{"formula": "Sr₄N₂IF", "sg": "R3̄m, No. 166", "xc": "DFT-r2SCAN", "mean Bader basin volume (Sr) [Å³]": 19.2, "mean Bader basin volume (N) [Å³]": 22.8, "mean Bader basin volume (I) [Å³]": 42.4, "mean Bader basin volume (F) [Å³]": 17.4}
{"formula": "Hf₂CoZn intermetallic", "sg": "P4/mmm, No. 123", "xc": "DFT-r2SCAN", "mean Bader basin volume (Hf) [Å³]": 15.3, "mean Bader basin volume (Co) [Å³]": 18.1, "mean Bader basin volume (Zn) [Å³]": 18.7}
{"formula": "Cs₂PaI₅F", "sg": "I4mm, No. 107", "xc": "r2SCAN+rVV10", "mean Bader basin volume (Cs) [Å³]": 42.6, "mean Bader basin volume (Pa) [Å³]": 21.4, "mean Bader basin volume (I) [Å³]": 52.8, "mean Bader basin volume (F) [Å³]": 20.5}
{"formula": "Ba₃Pd₄In₇ intermetallic", "sg": "C2/m, No. 12", "xc": "DFT-r2SCAN", "mean Bader basin volume (Ba) [Å³]": 26.1, "mean Bader basin volume (Pd) [Å³]": 25.5, "mean Bader basin volume (In) [Å³]": 24.9}
{"formula": "La3PoI7", "sg": "P3m1", "xc": "r2SCAN+rVV10", "mean Bader basin volume (La) [Å³]": 23.5, "mean Bader basin volume (Po) [Å³]": 54.8, "mean Bader basin volume (I) [Å³]": 53.9}
{"formula": "LiCuSnO₄ (lithium copper tin oxide)", "sg": "C2/m, No. 12", "xc": "DFT-r2SCAN", "mean Bader basin volume (Li) [Å³]": 3.4, "mean Bader basin volume (Cu) [Å³]": 8.3, "mean Bader basin volume (Sn) [Å³]": 10.0, "mean Bader basin volume (O) [Å³]": 14.3}
{"formula": "Y₆Ge₂SbSe₃", "sg": "C2/m, No. 12", "xc": "r2SCAN+rVV10", "mean Bader basin volume (Y) [Å³]": 16.2, "mean Bader basin volume (Ge) [Å³]": 34.7, "mean Bader basin volume (Sb) [Å³]": 38.8, "mean Bader basin volume (Se) [Å³]": 33.4}
{"formula": "Mg₃In₄Ga₂ intermetallic", "sg": "C2/c, No. 15", "xc": "DFT-r2SCAN", "mean Bader basin volume (Mg) [Å³]": 8.3, "mean Bader basin volume (In) [Å³]": 31.1, "mean Bader basin volume (Ga) [Å³]": 26.8}
{"formula": "LiAc₃B₂O₈", "sg": "P3̄m1, No. 164", "xc": "DFT-r2SCAN", "mean Bader basin volume (Li) [Å³]": 3.0, "mean Bader basin volume (Ac) [Å³]": 19.8, "mean Bader basin volume (B) [Å³]": 1.2, "mean Bader basin volume (O) [Å³]": 12.8}
{"formula": "CsGeVF₆", "sg": "P1, No. 1", "xc": "r2SCAN+U", "mean Bader basin volume (Cs) [Å³]": 36.5, "mean Bader basin volume (Ge) [Å³]": 19.8, "mean Bader basin volume (V) [Å³]": 8.2, "mean Bader basin volume (F) [Å³]": 16.1}
{"formula": "BaPd₂In intermetallic", "sg": "Pmmn, No. 59", "xc": "DFT-r2SCAN", "mean Bader basin volume (Ba) [Å³]": 29.1, "mean Bader basin volume (Pd) [Å³]": 25.0, "mean Bader basin volume (In) [Å³]": 24.5}
{"formula": "Hg₂SnF₆ (mercury tin fluoride)", "sg": "P1̄, No. 2", "xc": "r2SCAN+rVV10", "mean Bader basin volume (Hg) [Å³]": 23.6, "mean Bader basin volume (Sn) [Å³]": 9.3, "mean Bader basin volume (F) [Å³]": 14.5}